Calculated properties

Ru2WIn in Fm-3m by r²SCAN -> E_f 0.09 eV per atom
orthorhombic GaTb in Cmcm by GGA-PBE -> E_f -0.63 eV per atom
tetragonal HfCuF6 in I4/mmm by r²SCAN -> E_f -3.19 eV per atom
tetragonal Mn2Mg5O7 in I4/mmm by r²SCAN -> E_f -2.63 eV per atom
tetragonal lithium calcium orthosilicate (Li2CaSiO4) in I-42m by r2SCANh -> E_f -2.93 eV per atom
cubic ZnNi2Ge in Fm-3m by GGA-PBE -> E_f -0.23 eV per atom
monoclinic IrLi4O5 in C2/c by r²SCAN -> E_f -1.67 eV per atom
PbBrCl in Imma by r2SCAN+rVV10 -> E_f -1.21 eV per atom
rhombohedral Ru2CaSi in R-3m by r²SCAN -> E_f -0.34 eV per atom
hexagonal WVSc2C4 in P-6m2 by r²SCAN -> E_f -0.58 eV per atom
orthorhombic Sn2SeS in Pmn2_1 by r2SCAN+rVV10 -> E_f -0.50 eV per atom
rhombohedral CrRbH2O in R-3m by r²SCAN -> E_f -0.94 eV per atom